Task: estimate the r2SCAN result for a neutral Ge monovacancy (site 4 of 5) in Ge9C in Cm, No. 8 (germanium-rich, 30 atoms/cell).
Answer: E_f 2.6 eV

Q: What does HSE06 give for a neutral Al-on-Pt antisite (next to 1 Al, 2 Ge, 4 Pt and 4 Sc) in Sc2Pt4AlGe in Amm2 (24-atom cell, from the pure elements) (remark: doubtful: it includes the strain energy of another functional's geometry)?
A: The E_f is 1.3 eV.

Task: estimate the r²SCAN+SOC result for neutral interstitial Cu in PtAu2Cu4 in I4/mmm, No. 139 (28-site supercell, all Δμ = 0 relative to the elemental phases) (remark: doubtful: it includes the strain energy of another functional's geometry).
Answer: E_f -0.4 eV

Q: What does HSE06 give for neutral interstitial Sr in Ba3SrAu4 in Im-3m, No. 229 (32-site supercell, all Δμ = 0 relative to the elemental phases) (remark: doubtful: it includes the strain energy of another functional's geometry)?
A: The E_f is 2.9 eV.

Task: estimate the SOGGA result for a neutral Ta-on-Ti antisite defect in Ti2TaSi6 in C222, No. 21 (36-site supercell, all Δμ = 0 relative to the elemental phases) (remark: doubtful: it includes the strain energy of another functional's geometry).
Answer: E_f 0.1 eV

Q: What does PET-OMat-S (machine-learned potential) give for a neutral Cu-on-Y antisite defect in YAgCuIn in F-43m, No. 216 (32-site supercell, all Δμ = 0 relative to the elemental phases)?
A: The E_f is 2.3 eV.

Task: estimate the PBEsol result for a neutral N interstitial in Ta3W in P4/mmm (32-atom cell, W-rich).
Answer: E_f -2.1 eV

Task: estimate the r2SCAN result for a neutral Se monovacancy (site 2 of 3) in Pb7Se6Te in R-3m, No. 166 (42-site supercell, all Δμ = 0 relative to the elemental phases).
Answer: E_f 2.6 eV

Task: estimate the PBEsol result for a neutral Zr monovacancy (site 1 of 2) in ZrS2 (zirconium disulfide) in C2/m, No. 12 (sulfur-rich, 36 atoms/cell).
Answer: E_f 3.0 eV

Task: estimate the HSE06 result for a neutral Zr monovacancy in Zr2MoB6 in P6/mmm, No. 191 (27-site supercell, all Δμ = 0 relative to the elemental phases) (remark: doubtful: it includes the strain energy of another functional's geometry).
Answer: E_f 4.2 eV

Q: What does SevenNet-l3i5 (machine-learned potential) give for a neutral Mn monovacancy in TiMnFe4 in F-43m, No. 216 (24-site supercell, all Δμ = 0 relative to the elemental phases)?
A: The E_f is 1.9 eV.

Q: What does SevenNet-l3i5 (machine-learned potential) give for a neutral Zr vacancy in Hf3ZrMn2 in P4/mmm (24-atom cell, from the pure elements)?
A: The E_f is 1.5 eV.

Q: What does r2SCAN give for a neutral Ge vacancy (site 1 of 3) in Ge3Sb2SeTe5 in Cm (33-atom cell, from the pure elements) (remark: doubtful: it includes the strain energy of another functional's geometry)?
A: The E_f is 0.1 eV.

Q: What does PBEsol give for a neutral Nb monovacancy in NbWO4 in I4_1md, No. 109 (36-site supercell, all Δμ = 0 relative to the elemental phases)?
A: The E_f is 3.4 eV.

Q: What does r2SCAN give for a neutral Ni vacancy in Co3Ni in P63/mmc (24-atom cell, Co-rich)?
A: The E_f is 1.7 eV.

Q: What does PBEsol give for a neutral Ta monovacancy (site 1 of 3) in Ta3Mo3C4 in P4mm, No. 99 (40-site supercell, all Δμ = 0 relative to the elemental phases)?
A: The E_f is 5.0 eV.